Calculated properties

| formula | symmetry | case | functional | near-Fermi-level density of states (DOS, window half-width ≈ 0.2 eV) [states/eV per atom] | spin polarization near EF [%] | largest local spin magnetic moment μ_spin [μB] |
|---|---|---|---|---|---|---|
| Fe₂Co₂PtNi | No. 38 | (010) slab, 3.6 Å film | DFT (PBEsol) | 1.369 | -69.78 | 2.916 |